Simulation summary

| crystal | case | method | remark | ruthenium 3d5/2 core-electron binding energy shift (ΔCEBE) from the same level in the substrate [eV] | initial-state component of the Ru 3d5/2 binding energy shift with respect to the substrate line [eV] | final-state component of the Ru 3d5/2 CLS (referenced to the substrate line) [eV] |
|---|---|---|---|---|---|---|
| bare RuAl(110) | surface Ru atom (bonded to 6 Al and 4 Ru, and to Si and Br of the adsorbate; 0.2 Å above the adsorbate-free surface's top heavy atom) beside reacted SiBr4 (split into BrSi (on Ru), 2 × Br (on Al and Ru) and Br (on Ru)), coverage 1.00 per nm² | r2SCAN ΔSCF on r2SCAN+rVV10 geometries | its lab check passed, but had no case like this; other products may be lower | 0.41 | 0.38 | 0.03 |